compound, symmetry, system, theory, remark, result
GdSc2ZnN, No. 123, -, MACE-MPA-0 (machine-learned potential), -, bulk modulus B0 97 GPa
Heusler ZrNi2Sn, -, -, WC, -, formation energy from the elements -0.54 eV atom⁻¹
Mo2Re2S5TeSe2, Pm, +1.5% uniaxial strain along [100], rMGGAC, -, density of states within about 0.4 eV of the Fermi energy 0.405 states/eV per atom
CsRb2ReO4, No. 112, -, PBEsol, -, average electron effective mass 2.55 mₑ
Sn3Ge2SiN8, No. 160, -, PBEsol, -, theoretical band gap 0.69 eV
Cs2MnBr4, No. 139, -, MACE-MPA-0 (machine-learned potential), not the ground state, elastic stiffness constant C44 3.60 GPa; VRH Poisson's ratio 0.195; longitudinal sound velocity vl (polycrystalline) 1.919 km/s; vt (polycrystal) 1.182 km/s; Debye characteristic temperature from elastic data 113.9 K
Sr2AsCl, No. 166, -, BEEF-vdW, -, lowest zone-center optical phonon frequency (negative if imaginary) 74.13 cm-1
Fe2Te3, No. 148, -, AM05, -, density of states within about 0.2 eV of the Fermi energy 0.974 states/eV per atom; spin polarization around the Fermi energy -16.43 %; largest local magnetic moment (spin contribution) 2.191 μB